Simulation summary

crystal; symmetry; case; method; remark; hole mass (harmonic mean over directions) [m_e]
monoclinic Cd₆Hg₂MgZnTe₁₀; Pm; -; PBE; doubtful: the gap is so narrow that the bands may be inverted; 0.086
monoclinic MgSn₂GeO₄; Cm; -; LDA; -; 1.529
monoclinic ordered Cd₀.₈Hg₀.₂S; Cm; -; vdW-DF-C09; -; 0.234
monoclinic ordered GeS₀.₇₅Se₁.₂₅; C2; biaxially strained by +2% in the (001) plane, cell otherwise fixed; LDA; doubtful; 1.668